First-principles data

When a Zn atom (bonded to 4 O; 2.70 Å from the defect) at an O vacancy holding two H (charge 0; as two H on metals; the missing O was bonded to 1 In and 2 Zn; nearest metals Zn at 1.9 Å, In at 2.1 Å, Zn at 2.1 Å, Zn at 2.8 Å and Zn at 3.0 Å) in In-Ga-Zn oxide (amorphous, 5:1:6 metal atomic ratio) is calculated with HSE06 on r²SCAN geometries (remark: such values missed their lab check; a learned potential made the glass; includes a lasting rearrangement of the glass), the nuclear quadrupole coupling constant C_Q of ⁶⁷Zn is 33.2 MHz.

When a Zn atom (bonded to 3 O and 1 H; to 4 O without the defect; 1.69 Å from the defect) at an O vacancy holding one H (charge -1; as H on metal; the missing O was bonded to 2 In and 2 Zn; nearest metals In at 2.0 Å, Zn at 2.0 Å, In at 2.1 Å, Zn at 2.3 Å and Ga at 3.4 Å) in amorphous In-Ga-Zn oxide (In:Ga:Zn = 2:1:2) is calculated with HSE06 on r²SCAN geometries (remark: such values missed their lab check; a learned potential made the glass; it may ionize in a larger cell; metals trap two of the electrons, and in HSE06 such forms are almost never as stable as charge +1), the nuclear quadrupole coupling constant C_Q of ⁶⁷Zn is 32.3 MHz.

We ran HSE06 on r²SCAN geometries on a Zn atom (bonded to 4 O at 1.92 to 1.96 Å) in gallium zinc oxide (amorphous, 2 Ga per 1 Zn) (quenched, defect-free, sample ID 5) (remark: such values missed their lab check; a learned potential made the glass) and found that its nuclear quadrupole coupling constant C_Q of ⁶⁷Zn is -6.7 MHz.

When a Zn atom (bonded to 4 O; 3.47 Å from the defect) at interstitial H (charge +1; as a hydroxyl; nearest metals Ga at 2.4 Å, Zn at 2.4 Å, Zn at 2.5 Å, Zn at 2.9 Å and Zn at 3.0 Å) in amorphous Ga-Zn oxide (Ga:Zn = 1:2) is calculated with r2SCAN (remark: such values missed their lab check; a learned potential made the glass; includes a lasting rearrangement of the glass; the sign means little, as η is near 1), the nuclear quadrupole coupling constant C_Q of ⁶⁷Zn is 21.9 MHz and the asymmetry parameter of the nuclear quadrupole interaction is 0.96.